Computed values

ordered Cs<sub>0.5</sub>Rb<sub>0.5</sub>Cl<sub>0.5</sub>Br<sub>0.5</sub> (space group P4/mmm) by PET-OMAD-S (machine-learned potential) -> highest zone-center phonon frequency of the computed cell 107.3 cm⁻¹, Cs<sub>2</sub>ClBr–Rb<sub>2</sub>ClBr mixing energy (P4/mmm endmembers as reference) 4.451 meV per atom
Bi<sub>2</sub>BaCl<sub>8</sub> (space group C2/m) by PET-OMat-S (machine-learned potential) -> highest zone-center phonon frequency of the computed cell 236.5 cm⁻¹
MgGeTi2O6 (space group R3) by MACE-MPA-0 (machine-learned potential) -> highest zone-center phonon frequency of the computed cell 717.4 cm⁻¹
SnAgIn<sub>2</sub>Au (space group Amm2) by PET-OMAD-S (machine-learned potential) -> highest zone-center phonon frequency of the computed cell 129.7 cm⁻¹
ordered Rb<sub>0.5</sub>Na<sub>0.5</sub>F (space group P4/mmm) by SevenNet-l3i5 (machine-learned potential) -> highest zone-center phonon frequency of the computed cell 262.2 cm⁻¹
ordered In<sub>0.25</sub>Ga<sub>0.75</sub>S, sheet by PET-MAD-S 1.6 (machine-learned potential) -> highest zone-center phonon frequency of the computed cell 361.2 cm⁻¹, mixing enthalpy ΔH<sub>mix</sub> with respect to GaS and InS in the same 2D structure 20.54 meV per atom
Mo<sub>2</sub>HfS<sub>6</sub>, sheet by PET-OMAD-S (machine-learned potential) -> highest zone-center phonon frequency of the computed cell 379.8 cm⁻¹
ordered InAs<sub>0.5</sub>P<sub>0.5</sub> (space group P-4m2) by r²SCAN -> highest zone-center phonon frequency of the computed cell 308.6 cm⁻¹, InAs–InP mixing energy (F-43m endmembers as reference) 5.529 meV per atom
ZrSn3O8 (space group I-42m) by GGA-PBE -> highest zone-center phonon frequency of the computed cell 689.2 cm⁻¹
ordered In<sub>0.75</sub>Ga<sub>0.25</sub>Sb (space group P-43m) by GGA-PBEsol -> highest zone-center phonon frequency of the computed cell 195.7 cm⁻¹, InSb–GaSb mixing energy (F-43m endmembers as reference) 9.203 meV per atom
SnRb<sub>2</sub>Br<sub>5</sub>Cl (space group I4mm) by GGA-PBE -> highest zone-center phonon frequency of the computed cell 261.7 cm⁻¹, Rb<sub>2</sub>SnCl<sub>6</sub>–Rb<sub>2</sub>SnBr<sub>6</sub> mixing energy (Fm-3m endmembers as reference) 1.974 meV per atom
ordered Sn<sub>0.5</sub>Si<sub>2.5</sub>C (space group P-42m) by PET-OMat-S (machine-learned potential) -> highest zone-center phonon frequency of the computed cell 819.1 cm⁻¹
VNbTa<sub>2</sub>O<sub>10</sub> (space group Pm) by PET-OMat-S (machine-learned potential) -> highest zone-center phonon frequency of the computed cell 903.9 cm⁻¹
Be4SeS3 (space group P-43m) by optB88-vdW (remark: doubtful) -> highest zone-center phonon frequency of the computed cell 851.0 cm⁻¹
pyrochlore Zr<sub>2</sub>Lu<sub>2</sub>O<sub>7</sub> by GGA-PBEsol -> highest zone-center phonon frequency of the computed cell 774.5 cm⁻¹
ordered In<sub>6</sub>P<sub>3</sub>As<sub>1.5</sub>Sb<sub>0.5</sub>Bi (space group P1) by GFN1-xTB (tight binding) -> highest zone-center phonon frequency of the computed cell 322.8 cm⁻¹, In<sub>4</sub>P<sub>2</sub>AsSb–In<sub>4</sub>P<sub>2</sub>AsBi mixing energy (Cm endmembers as reference) -1.482 meV per atom